With PBE, we obtain for a sheet of SnSSe an ionization energy of 6.08 eV.
With WC, we obtain for a sheet of SnS2 (+1.6% uniaxial strain along a shortest lattice vector, other dimensions held) an ionization energy of 6.79 eV.
Calculations on an ultrathin sheet of Sn3HfS4Se4 with revPBE (remark: doubtful) yield an ionization energy of 5.97 eV.
With r²SCAN+D3(BJ), we obtain for a sheet of SnSiS2Se2 (+6% biaxial strain in its plane) (remark: doubtful) an ionization energy of 6.86 eV.
With PBEsol, we obtain for a sheet of Mo4S6TeSe (+1.5% biaxial strain in its plane) (remark: doubtful) an ionization energy of 5.99 eV.
With PBEsol, we obtain for an ultrathin sheet of WSSe (uniaxial ε = +1.5% along the shortest lattice translation) (remark: doubtful) an ionization energy of 5.14 eV.
With HSE06@PBE, we obtain for a sheet of Mo2SSe3 (remark: doubtful) an ionization energy of 5.38 eV.
Calculations on an ultrathin sheet of ZrSe2 with r²SCAN yield an ionization energy of 5.98 eV.
With rSCAN, we obtain for an ultrathin sheet of SnGeSeTe (uniaxial strain of -1.6% in the sheet plane, transverse to the shortest primitive vector) (remark: doubtful) an ionization energy of 4.00 eV.
Calculations on a sheet of HfSn3Se6S2 (+0.75% biaxial strain in its plane) with PBE yield an ionization energy of 6.01 eV.
Calculations on an ultrathin sheet of PtSnZr2Se8 (constrained to the Zr2SnPtS8 lattice) with HSE06 yield an ionization energy of 5.67 eV.
With HSE06, we obtain for an ultrathin sheet of GeSSe (remark: doubtful) an ionization energy of 6.54 eV.
With LAK, we obtain for an ultrathin sheet of GaP an ionization energy of 5.56 eV.
With HSE06@PBE, we obtain for an ultrathin sheet of Si3C5 (in-plane strain: +1.6%, biaxial) (remark: doubtful) an ionization energy of 5.41 eV.
Calculations on an ultrathin sheet of MoTe2 (in-plane strain: -1.2%, biaxial) with HSE06 yield an ionization energy of 5.16 eV.
Calculations on an ultrathin sheet of Bi2Se3 with HSE06 yield an ionization energy of 6.43 eV.